DFT results

According to DFT-r2SCAN, an O(i) center in c-boron phosphide (neutral charge state) has a shortest O–B interatomic distance of 1.39 Å, a shortest O–P interatomic distance of 1.53 Å, a distance between O and its 2nd closest neighboring P atom of 2.40 Å, a distance between O and its 2nd closest neighboring B atom of 2.42 Å and a distance between O and its 3rd closest P neighbor of 2.57 Å.
At the DFT-HSE06 level, an O(i) center in c-boron arsenide (neutral charge state) (remark: from a small supercell, whose images affect the defect strongly) shows a shortest O–B interatomic distance of 1.38 Å, a shortest O–As interatomic distance of 1.71 Å, a distance between O and its 2nd closest neighboring As atom of 2.36 Å and an oxygen–boron separation for the 2nd to 3rd closest neighbouring boron atoms of 2.65 Å.